First-principles data

DFT (r2SCAN) gives an In atom (with a share of the trapped electrons; neighbours O at 2.18, 2.18, 2.27 and 2.27 Å; H at 2.28 Å; nearest metal Zn at 2.86 Å; 1.87 Å from the defect) at an O vacancy holding one H (charge -1; as H on metal; the missing O was bonded to 1 In, 1 Ga and 1 Zn; nearest metals In at 1.9 Å, Ga at 2.1 Å, Zn at 2.1 Å, Ga at 2.8 Å and Ga at 3.2 Å) in amorphous InGaZnO4 (remark: a learned potential made the glass; it may ionize in a larger cell; metals trap two of the electrons, and in HSE06 such forms are almost never as stable as charge +1) a number of s electrons gained within the atom's sphere on introducing the defect of 0.17.